isolated system of one neutral niobium atom and one neutral barium atom, lowest state found, referenced to the free atoms | scalar-relativistic Hartree-Fock (remark: not checked against measurements) | interatomic potential energy U(r) at r = 0.35 Å: 8672.3 eV | interatomic potential energy U(r) at r = 0.4 Å: 5972.8 eV | interatomic potential energy U(r) at r = 0.45 Å: 4304.9 eV | interatomic potential energy U(r) at r = 0.5 Å: 3201.1 eV | interatomic potential energy U(r) at r = 0.6 Å: 1839.7 eV | interatomic potential energy U(r) at r = 0.7 Å: 1073.0 eV
isolated system of one neutral calcium atom and one neutral arsenic atom, lowest state found, referenced to the free atoms | scalar-relativistic PBE0 (remark: not checked against measurements) | interatomic potential energy U(r) at r = 1.8 Å: 3.908 eV | interatomic potential energy U(r) at r = 2 Å: 1.013 eV | interatomic potential energy U(r) at r = 2.2 Å: -0.251 eV | interatomic potential energy U(r) at r = 2.4 Å: -1.058 eV
isolated system of one neutral manganese atom and one neutral lead atom, lowest state found, referenced to the free atoms | scalar-relativistic ωB97M-V (remark: not checked against measurements; lacks spin-orbit coupling, which matters here) | interatomic potential energy U(r) at r = 1.6 Å: 16.65 eV | interatomic potential energy U(r) at r = 1.8 Å: 6.832 eV | interatomic potential energy U(r) at r = 2 Å: 2.308 eV | interatomic potential energy U(r) at r = 2.2 Å: 0.266 eV | interatomic potential energy U(r) at r = 2.4 Å: -0.582 eV
isolated system of one neutral sulfur atom and one neutral zinc atom, lowest state found, referenced to the free atoms | scalar-relativistic ωB97M-V (remark: not checked against measurements) | interatomic potential energy U(r) at r = 1.8 Å: -0.667 eV | interatomic potential energy U(r) at r = 2 Å: -1.378 eV
isolated system of one neutral manganese atom and one neutral rubidium atom, lowest state found, referenced to the free atoms | scalar-relativistic LDA (remark: not checked against measurements) | interatomic potential energy U(r) at r = 0.6 Å: 859.9 eV | interatomic potential energy U(r) at r = 0.7 Å: 508.4 eV | interatomic potential energy U(r) at r = 0.8 Å: 302.4 eV | interatomic potential energy U(r) at r = 0.9 Å: 181.4 eV | interatomic potential energy U(r) at r = 1 Å: 114.2 eV | interatomic potential energy U(r) at r = 1.1 Å: 72.43 eV
isolated system of one neutral silicon atom and one neutral zinc atom, lowest state found, referenced to the free atoms | scalar-relativistic PBE0 (remark: not checked against measurements) | interatomic potential energy U(r) at r = 1.1 Å: 40.07 eV | interatomic potential energy U(r) at r = 1.2 Å: 26.61 eV | interatomic potential energy U(r) at r = 1.3 Å: 17.75 eV | interatomic potential energy U(r) at r = 1.4 Å: 11.69 eV | interatomic potential energy U(r) at r = 1.5 Å: 7.495 eV | interatomic potential energy U(r) at r = 1.6 Å: 4.575 eV
isolated system of one neutral scandium atom and one neutral bromine atom, lowest state found, referenced to the free atoms | scalar-relativistic Hartree-Fock (remark: not checked against measurements) | interatomic potential energy U(r) at r = 0.6 Å: 736.2 eV | interatomic potential energy U(r) at r = 0.7 Å: 457.6 eV | interatomic potential energy U(r) at r = 0.8 Å: 299.0 eV | interatomic potential energy U(r) at r = 0.9 Å: 197.6 eV | interatomic potential energy U(r) at r = 1 Å: 129.5 eV | interatomic potential energy U(r) at r = 1.1 Å: 86.55 eV
an isolated pair of neutral Pb and Bi atoms, lowest electronic state found, relative to the separate atoms | scalar-relativistic CCSD(T) (remark: not checked against measurements; lacks spin-orbit coupling, which matters here) | interatomic potential energy U(r) at r = 1.2 Å: 188.9 eV | interatomic potential energy U(r) at r = 1.3 Å: 122.7 eV | interatomic potential energy U(r) at r = 1.4 Å: 80.12 eV | interatomic potential energy U(r) at r = 1.5 Å: 52.45 eV | interatomic potential energy U(r) at r = 1.6 Å: 34.23 eV | interatomic potential energy U(r) at r = 1.8 Å: 13.95 eV
isolated system of one neutral nitrogen atom and one neutral hafnium atom, lowest state found, referenced to the free atoms | scalar-relativistic MP2 (remark: not checked against measurements; lacks spin-orbit coupling, which matters here; less sure, as one determinant describes the pair poorly) | interatomic potential energy U(r) at r = 0.8 Å: 129.6 eV
isolated system of one neutral carbon atom and one neutral tellurium atom, lowest state found, referenced to the free atoms | scalar-relativistic r2SCAN (remark: not checked against measurements) | interatomic potential energy U(r) at r = 1.6 Å: -2.575 eV | interatomic potential energy U(r) at r = 1.8 Å: -4.607 eV
isolated system of one neutral nitrogen atom and one neutral selenium atom, lowest state found, referenced to the free atoms | scalar-relativistic r2SCAN (remark: not checked against measurements) | interatomic potential energy U(r) at r = 1.5 Å: -3.178 eV
an isolated pair of neutral B and Zn atoms, lowest electronic state found, relative to the separate atoms | scalar-relativistic LDA (remark: not checked against measurements) | interatomic potential energy U(r) at r = 0.8 Å: 60.49 eV | interatomic potential energy U(r) at r = 0.9 Å: 37.93 eV | interatomic potential energy U(r) at r = 1 Å: 24.33 eV | interatomic potential energy U(r) at r = 1.1 Å: 15.61 eV | interatomic potential energy U(r) at r = 1.2 Å: 9.825 eV | interatomic potential energy U(r) at r = 1.3 Å: 5.975 eV
an isolated pair of neutral O and Rb atoms, lowest electronic state found, relative to the separate atoms | scalar-relativistic MP2 (remark: not checked against measurements) | interatomic potential energy U(r) at r = 0.15 Å: 9844.8 eV | interatomic potential energy U(r) at r = 0.2 Å: 5727.3 eV | interatomic potential energy U(r) at r = 0.25 Å: 3691.3 eV | interatomic potential energy U(r) at r = 0.3 Å: 2442.3 eV | interatomic potential energy U(r) at r = 0.35 Å: 1665.2 eV | interatomic potential energy U(r) at r = 0.4 Å: 1171.3 eV
isolated system of one neutral helium atom and one neutral lanthanum atom, lowest state found, referenced to the free atoms | scalar-relativistic PBE0 (remark: not checked against measurements) | interatomic potential energy U(r) at r = 1.4 Å: 6.697 eV | interatomic potential energy U(r) at r = 1.5 Å: 4.573 eV | interatomic potential energy U(r) at r = 1.6 Å: 3.085 eV | interatomic potential energy U(r) at r = 1.8 Å: 1.369 eV | interatomic potential energy U(r) at r = 2 Å: 0.617 eV | interatomic potential energy U(r) at r = 2.2 Å: 0.319 eV
isolated system of one neutral helium atom and one neutral molybdenum atom, lowest state found, referenced to the free atoms | scalar-relativistic Hartree-Fock (remark: not checked against measurements) | interatomic potential energy U(r) at r = 2.2 Å: 0.493 eV | interatomic potential energy U(r) at r = 2.4 Å: 0.329 eV | interatomic potential energy U(r) at r = 2.6 Å: 0.221 eV | interatomic potential energy U(r) at r = 2.8 Å: 0.148 eV | interatomic potential energy U(r) at r = 3 Å: 0.098 eV
isolated system of one neutral lithium atom and one neutral scandium atom, lowest state found, referenced to the free atoms | scalar-relativistic CCSD(T) (remark: not checked against measurements) | interatomic potential energy U(r) at r = 0.3 Å: 682.9 eV | interatomic potential energy U(r) at r = 0.35 Å: 474.3 eV | interatomic potential energy U(r) at r = 0.4 Å: 339.0 eV | interatomic potential energy U(r) at r = 0.45 Å: 249.6 eV | interatomic potential energy U(r) at r = 0.5 Å: 189.2 eV | interatomic potential energy U(r) at r = 0.6 Å: 116.5 eV
isolated system of one neutral chromium atom and one neutral bismuth atom, lowest state found, referenced to the free atoms | scalar-relativistic MP2 (remark: not checked against measurements; lacks spin-orbit coupling, which matters here; less sure, as one determinant describes the pair poorly) | interatomic potential energy U(r) at r = 1.2 Å: 89.12 eV
isolated system of one neutral copper atom and one neutral platinum atom, lowest state found, referenced to the free atoms | scalar-relativistic r2SCAN (remark: not checked against measurements; lacks spin-orbit coupling, which matters here) | interatomic potential energy U(r) at r = 1 Å: 162.2 eV | interatomic potential energy U(r) at r = 1.1 Å: 100.0 eV | interatomic potential energy U(r) at r = 1.2 Å: 61.71 eV | interatomic potential energy U(r) at r = 1.3 Å: 37.78 eV | interatomic potential energy U(r) at r = 1.4 Å: 22.57 eV | interatomic potential energy U(r) at r = 1.5 Å: 12.83 eV
isolated system of one neutral neon atom and one neutral cobalt atom, lowest state found, referenced to the free atoms | scalar-relativistic PBE0 (remark: not checked against measurements) | interatomic potential energy U(r) at r = 0.15 Å: 9275.0 eV | interatomic potential energy U(r) at r = 0.2 Å: 5263.8 eV | interatomic potential energy U(r) at r = 0.25 Å: 3294.2 eV | interatomic potential energy U(r) at r = 0.3 Å: 2222.0 eV | interatomic potential energy U(r) at r = 0.35 Å: 1524.1 eV | interatomic potential energy U(r) at r = 0.4 Å: 1043.2 eV
an isolated pair of neutral Mg and Tc atoms, lowest electronic state found, relative to the separate atoms | scalar-relativistic MP2 (remark: not checked against measurements) | interatomic potential energy U(r) at r = 2.4 Å: 0.157 eV
isolated system of one neutral lithium atom and one neutral yttrium atom, lowest state found, referenced to the free atoms | scalar-relativistic CCSD(T) (remark: not checked against measurements) | interatomic potential energy U(r) at r = 2 Å: 0.922 eV | interatomic potential energy U(r) at r = 2.2 Å: 0.328 eV | interatomic potential energy U(r) at r = 2.4 Å: -0.007 eV
isolated system of one neutral technetium atom and one neutral indium atom, lowest state found, referenced to the free atoms | scalar-relativistic Hartree-Fock (remark: not checked against measurements) | interatomic potential energy U(r) at r = 2.4 Å: 0.981 eV
an isolated pair of neutral B and Se atoms, lowest electronic state found, relative to the separate atoms | scalar-relativistic LDA (remark: not checked against measurements) | interatomic potential energy U(r) at r = 1.4 Å: -2.787 eV | interatomic potential energy U(r) at r = 1.5 Å: -4.781 eV
isolated system of one neutral sulfur atom and one neutral chromium atom, lowest state found, referenced to the free atoms | scalar-relativistic ωB97M-V (remark: not checked against measurements) | interatomic potential energy U(r) at r = 0.5 Å: 803.7 eV | interatomic potential energy U(r) at r = 0.6 Å: 473.7 eV | interatomic potential energy U(r) at r = 0.7 Å: 290.3 eV | interatomic potential energy U(r) at r = 0.8 Å: 173.9 eV | interatomic potential energy U(r) at r = 0.9 Å: 104.0 eV | interatomic potential energy U(r) at r = 1 Å: 63.84 eV